Computed values

We ran r2SCAN+rVV10 on rescaled rev-vdW-DF2 geometries on outward diffusion of H at the Si-terminated C49-TiSi2(021) surface (axes a < c < b, the most weakly bound atom of an adsorbed layer of 9.8 H atoms/nm² (8 per cell), with the others left on the surface, from its most stable site up to 2.37 Å deep to that on the surface) (remark: not checked against measurements; the real surface would probably be partly covered by its own adatoms; metastable, as a structure with another adatom moved lies lower; not the effective barrier, as the route passes a lower minimum that would trap the atom) and found that its saddle-point energy relative to the initial site, ZPE not included is 0.06 eV.